| formula | space group | system | functional | remark | result |
|---|---|---|---|---|---|
| Cs2NaAlF6 | Fm-3m, #225 | hydrogen substitutional on fluorine (H_F), site fraction 1/24 | hybrid DFT (HSE06) | - | calculated widest gap near the Fermi level 6.865 eV; calculated gap between filled and empty levels 6.865 eV |
| DyMoB4(010) surface | Pbam, #55 | 11.6 Å thick layer | DFT (PBEsol) | - | work function 4.2 eV |
| YRhAl4Ge2(11-20) surface | R-3m, #166 | 4.1 Å thick layer | hybrid DFT (HSE06) | doubtful: it includes the strain energy of another functional's geometry | surface energy 1.2 J/m² |
| Zr2Ti2Se5Te3 | P1, #1 | arsenic substitutional on tellurium (As_Te) (site 2 of 3), site fraction 1/9 | optB88-vdW | doubtful: it includes the strain energy of another functional's geometry | substitution energy 1.0 eV |
| Ag2CuIn4 | C2/m | (100) surface, 11.9 Å film | HSE03 | doubtful | work function 3.8 eV |
| Nb4Rh5As5 | C2 | Pt substituting for Rh (7-fold site), 1 in 10 | DFT (r2SCAN) | - | lattice constant a 13.18 Å; lattice constant b 5.973 Å; lattice constant c 9.322 Å; mean distance from the doped site to its 7 nearest neighbours 2.584 Å; change in volume per atom 0.490 % |
| gahnite (ZnAl2O4) | - | ruthenium substitutional on aluminum (Ru_Al), site fraction 1/8 | DFT (r2SCAN) | - | net spin moment of the cell 1 μB; largest spin moment on one atom 0.722 μB |
| TaPd2Cu | I4/mmm, #139 | - | DFT (PBEsol) | - | formation energy -0.3 eV per atom |
| MnBiS2Br(100) surface | C2/m, #12 | 18.7 Å thick layer | HISS | not the ground state | magnetic moment 1.0 μB per atom |
| CaGaAl2 | - | film with its surfaces parallel to the (001) planes, slab thickness of about 11 Å, surface indexed in the ordered cell | v2-sregTM | - | work function 3.8 eV |
| AgInTiS3 | Cmcm | (010) surface, 22.7 Å film | hybrid DFT (HSE06) | - | calculated band gap 0.3 eV |
| Pd7CuP2 | Fmmm, #69 | iron substitutional on palladium (Fe_Pd) (12-fold site), site fraction 1/21 | r²SCAN+rVV10 | - | density of states within about 0.4 eV of the Fermi level 0.492 states/eV per atom; spin polarisation near the Fermi level -9.52 %; net spin moment of the cell 3.412 μB; largest spin moment on one atom 3.365 μB |
| HfMoO5 | Pm, #6 | - | DFT (PBEsol) | - | formation energy -2.5 eV per atom |
| ZrSe2Br2 | C2/m, #12 | neutral interstitial selenium (Se_i), 30-atom simulation cell | DD-RSH-CAM | - | calculated widest gap near the Fermi level 2.255 eV; calculated gap between filled and empty levels 2.255 eV |
| IrRh2Pt(110) surface | P4/mmm, #123 | 7.6 Å thick layer | TM | - | density of states within about 0.2 eV of the Fermi level 1.510 states/eV per atom |
| Cd2Zn2Se3Te | R3m, #160 | - | SevenNet-0 (machine-learned potential) | without LO-TO splitting | highest zone-center phonon 195 cm⁻¹ |